Calculated properties

We ran ωB97M-V with measured sublimation enthalpies and rev-vdW-DF2's formation energy of the solid on the reaction Sc(Me-amd)3(g) + 13/2 Si2Cl6(g) → ScSi(s) + 12 SiCl2(g) + 3 C2H2(g) + 6 HCN(g) + 15 HCl(g) (Me-amd: N,N'-dimethylacetamidinate) (remark: this method missed its lab check) and found that its Δ_rH(298 K) is 46.75 eV. We ran harmonic transition-state theory on RPBE//rev-vdW-DF2 on the dissociation of adsorbed (CH3)2NNH2 into adsorbed CH3N(CH2)NH2 and H on I-precovered Mo(110) (5.3 I atoms per nm²) (simulation cell of 1.12 nm² in the surface plane) (remark: the barrier may be too high, as the path starts above the reactants' lowest state; may be too fast, as any rise to the separated fragments isn't counted; the reactant is unbound in this method, so this means little) and found that its decadic logarithm of the forward rate coefficient in s⁻¹ at 200 °C is -1.5, its decadic logarithm of the forward rate coefficient in s⁻¹ at 300 °C is 0.8 and its decadic logarithm of the forward rate coefficient in s⁻¹ at 400 °C is 2.5. When the etch step CCl4(g) → CCl3 (on 2 Ga) + Cl (on 1 Ga), where the CCl3 is held only through its Cl, with no bond from its C to the surface (CCl4 breaking its C-Cl bond) on pristine GaN(10-10) (periodic slab with a lateral area of 0.99 nm²) is calculated with r²SCAN+rVV10 (remark: not checked against measurements; a structure isn't fully relaxed; the path was followed in a higher electronic state), the E_act (adsorbed reactants → TS) is 0.39 eV, the ΔE_TS vs. isolated reactants is -0.45 eV and the overall activation energy (maximum energy increase from any state to any subsequent state) is 0.39 eV. When Zr–O bond cleavage in Zr(OH)3-OZr(OH)3 (a cluster model of ZrO2) by aqueous NH2OH attacking through its O atom (1 M etchant, 3 more waters treated explicitly, bond from the metal to the incoming group forms first) is calculated with r²SCAN-D4/SMD//B3LYP-D4 (remark: this method missed its lab check; the metal has fewer neighbors than in many solids, so may react far more easily than its film; the metal may hold too few waters; ωB97M-V's barriers on metals are below measured ones; forms with a further bridge, which can be much lower, were left out), the free energy of activation ΔG_act (25 °C, max. rise from reactants or any prior minimum) is 48.0 kJ/mol and the log10 k (Eyring, per bond, k in s⁻¹, 25 °C, 1 M etchant) is 4.4. We ran r²SCAN on Co solute in trimolybdenum silicide in Pm-3n, no. 223 (rich limits from the elemental reference phases or the onset of spontaneous vacancy formation, neglecting secondary compound phases) (remark: not checked against measurements) and found that its activation energy for interstitial diffusion at equilibrium under Mo-rich conditions, referenced to the most stable site is 5.17 eV and its activation energy for interstitial diffusion at equilibrium under Si-rich conditions, referenced to the most stable site is 4.67 eV. When an interstitial O2 molecule in a-InGaZnO of composition In:Ga:Zn = 1:1:2 (charge 0, as a triplet O2 molecule, with O bonded to Zn at 2.38 Å, Zn at 2.41 Å, and O bonded to no metal) is calculated with r²SCAN (remark: a learned potential made the glass), the distance between the two bonded oxygen atoms is 1.221 Å, the ω_max of the defect (harmonic, host fixed) is 1458 cm-1 and the mean Bader atomic charge Q_B of the specified O atoms is -0.11 e. When the reaction O-H* + O-Zn(OH)* → (O)2Zn* + H2O (condensation; following O-H* + ZnMe2 → O-ZnMe* + CH4 and then O-ZnMe* + H2O → O-Zn(OH)* + CH4; the grafted Zn is bonded to one O and one OH of the surface) on hydroxylated wurtzite ZnO(0001), with 5.6 bridging OH per nm² (1.08 nm² cell) is calculated with r²SCAN+rVV10 (remark: the polar slab has an unscreened field), the R(H-O) in the transition-state geometry, new bond is 1.02 Å, the R(Zn-O) in the transition-state geometry, new bond is 2.26 Å, the R(O-H) in the transition-state geometry, bond broken is 1.58 Å, the R(Zn-O) in the transition-state geometry, shorter of the two bonds broken is 2.04 Å, the TS bond length of the longer of the two Zn–O bonds that are cleaved is 4.78 Å and the lower bound on the imaginary frequency of the transition state is 48 cm-1. When the recoil ejection of N from the surface of β-Si3N4 (0001) face with 6.0 Si–H/nm² plus 6.0 NH/nm² (1.50 nm² slab at 0 K, N launched along the outward normal from 1.01 Å below the top atom, 3 bonds to substrate Si) is calculated with r²SCAN molecular dynamics (remark: not checked against measurements), the estimated outward translational energy of the desorbed N atom after a recoil of 13.16 eV is 0.04 eV, the estimated outward translational energy of the desorbed N atom after a recoil of 13.88 eV is 0.81 eV and the estimated outward translational energy of the desorbed N atom after a recoil of 15.9 eV is 2.94 eV.